| Formula | Symmetry | System | Theory | Result | experiment |
|---|---|---|---|---|---|
| Br2HTl | I4/mcm, tetragonal | - | DFT-PBEsol | calculated direct band gap 2.051 eV | - |
| Cd4HgSe2Te3 | R3m, rhombohedral | at 4 GPa | DFT-HSE06 | a-axis lattice constant 4.412 Å; unit cell dimension c 53.99 Å; crystallographic density Dx 6.517 g/cm3; mean distance to the closest neighbouring atom 2.670 Å; d_min(Se–first shell) 2.602 Å; longest Se bond length in the first coordination shell 2.647 Å | - |
| CGe3Pb8 | P3m1, trigonal | - | r2SCAN+rVV10 | DOS within ~0.4 eV of EF 0.279 states/eV per atom | - |
| LaCu5 | F-43m | - | DFT-PBEsol | DOS within ~0.2 eV of EF 0.491 states/eV per atom; Hill shear modulus 32.33 GPa; modulus of elasticity (Hill average) 88.63 GPa; c11 159.2 GPa; c12 91.62 GPa; c44 31.39 GPa | - |
| AlCoPtRh | Pmmm, orthorhombic | spins up-up-down | DFT-HSE06 | calculated bandgap energy 0.0 eV | - |
| Ge2O7Pb2Zn | P-421m, tetragonal | at 9 GPa | DFT-r2SCAN | a-axis lattice constant 7.956 Å; unit cell dimension c 5.231 Å; crystallographic density Dx 7.392 g/cm3; mean distance to the closest neighbouring atom 1.839 Å; d_min(O–first shell) 1.710 Å; longest O bond length in the first coordination shell 1.922 Å | - |
| SSe7Sn3Ti | Pm, monoclinic | -2.4% biaxial strain in the (001) plane, other dimensions held | r2SCAN+D3(BJ) | mean distance to the closest neighbouring atom 2.599 Å; d_min(Ti–first shell) 2.407 Å; longest Ti bond length in the first coordination shell 2.632 Å | - |
| hexagonal MnNiSi | - | - | DFT-HSE06 | calculated bandgap energy 0.0 eV | - |
| GeHf2O8Si | P2/m, monoclinic | on the lattice of Hf2SnSiO8 | TPSS | hole conductivity effective mass (directional harmonic mean) 1.770 m_0 | - |
| Si | Pm-3n, cubic | - | DFT-r2SCAN | crystallographic density Dx 3.271 g/cm3; mean distance to the closest neighbouring atom 2.497 Å; a-axis lattice constant 4.850 Å; average distance from the Si site to the atoms in its nearest-neighbour shell 2.794 Å | Si (Fd-3m): density = 2.3 g/cm³ (bulk) |
| Mg4Nb2O9 | P321, trigonal | P321 order with 50% unlike pairs | DFT-r2SCAN | hole conductivity effective mass (directional harmonic mean) 1.625 m_0; energy relative to the P-3c1 ordering 148.3 meV per atom | - |
| ZrCo2SiGe | I4mm | - | DFT-PBEsol | heat of formation -0.7 eV/atom | - |